Computed values

* CaMgF4 (space group P4/mmm), +1% biaxial strain in the (100) plane: PBE0@PBE computed lowest direct bandgap 9.158 eV
* TlI (space group P63/mmc): rSCAN (remark: doubtful: it includes the strain energy of another functional's geometry) energy relative to the Cmcm phase 61.10 meV atom⁻¹
* TaNbV2N4 (space group Pm): PBE enthalpy of formation -1.13 eV/atom
* GeSnO4 (space group Cmmm), +3% uniaxial strain along [010], other dimensions held: PBEsol (remark: without LO-TO splitting) ω_max(Γ) 742 cm-1
* Au3In5Sn3Sb (space group Amm2), -1.5% biaxial strain in the (001) plane: PBEsol volume per atom 25.3 Å3/atom
* Cs2KMnF6 (space group I4/mmm): r2SCAN magnetic moment 0.40 μB per atom
* Ge2Sb2SeTe4 (space group Cm): PBEsol enthalpy of formation -0.08 eV/atom
* Ba2ZrTe4 (space group I4/mmm): PBE (remark: doubtful) average DOS within approximately ±0.2 eV of the Fermi level 0.112 states/eV per atom
* W2MoO9 (space group Cmmm), +2.25% shear strain between [100] and [010]: PBE (remark: doubtful: the gap is so narrow that the bands may be inverted) m_h* (harmonic average over directions) 1.757 m_0
* bismuth selenide bromide (space group Pnma), +0.8% uniaxial strain along [100]: PET-OMat-S+D3(BJ) (machine-learned potential) volume per atom 29.3 Å3/atom
* GeTiCSn (space group P3m1): PET-OMAD-S (machine-learned potential) G_H 28.50 GPa, modulus of elasticity (Hill average) 77.31 GPa, elastic stiffness c11 111.8 GPa, elastic stiffness c12 63.11 GPa, elastic stiffness c13 73.40 GPa, elastic stiffness c33 198.8 GPa
* In5PAs4 (space group R3m): PBE cell parameter a 4.345 angstrom, lattice parameter c 53.19 angstrom, D_calc 5.184 g/cm3, mean nearest-neighbour (NN) spacing 2.648 angstrom
* Rh5CoNiB3 (space group Cm): PBE highest spin moment of any atom 1.380 μ_B
* lithium bismuthate (space group R-3): revPBE CBM effective mass 0.35 m_0
* GeSiO4 (space group P2), on the lattice of SnSiO4: PBEsol mean nearest-neighbour (NN) spacing 1.665 angstrom, average distance from the Ge site to its 4 nearest neighbors 1.748 angstrom
* WMo3Te8 (space group P-6m2), -3% uniaxial strain along [11-20]: LDA strain energy per atom 10.04 meV atom⁻¹, σ (uniaxial, tension positive) -4.583 GPa